h-BN in P63/mmc, C on B's site next to C on N's site, at the measured lattice, charge -1, spin 1/2, about C2v symmetry, nucleus: B with 3 N at 1.44 to 1.45 Å, 2.49 Å from the atom with the most spin, mean of 2 alike by HSE06 (remark: in a test radical the isotropic part was over 25% off the all-electron value) => isotropic ¹¹B hyperfine coupling a 3.25 MHz, axial ¹¹B hyperfine coupling b (A∥ = a + 2b) 2.31 MHz